{"compound": "AgSiTh", "space_group": "P63/mmc, #194", "method": "DFT (r2SCAN)", "formation energy per atom [eV/atom]": -0.5}
{"compound": "Ca11N8", "space_group": "P-1", "method": "DFT (r2SCAN)", "formation energy per atom [eV/atom]": -0.8}
{"compound": "orthorhombic CaCl2", "space_group": "Pnnm", "method": "r2SCAN+rVV10", "formation energy per atom [eV/atom]": -2.8, "expt.": "formation enthalpy -795.8 kJ/mol, or -2.749 eV/atom (hydrophilite, 298.15 K)"}
{"compound": "GaSnTi6", "space_group": "P-6m2, #187", "method": "DFT (PBE)", "formation energy per atom [eV/atom]": -0.3}
{"compound": "CoMnO3", "space_group": "Cmmm, #65", "method": "r2SCAN+U", "formation energy per atom [eV/atom]": -1.5}
{"compound": "Li2MgS2", "space_group": "R3m", "method": "r2SCANh", "formation energy per atom [eV/atom]": -1.6}
{"compound": "LaCrSe3", "space_group": "Pnma", "method": "DFT (PBE)", "formation energy per atom [eV/atom]": -1.3}
{"compound": "K2SbTl", "space_group": "P63/mmc, #194", "method": "DFT (r2SCAN)", "formation energy per atom [eV/atom]": -0.4}